Calculated properties

crystal  space group  method  volume [A^3/atom]
C₁₈H₁₀F₂N₂S₄  P-1, #2  rVV10  11.2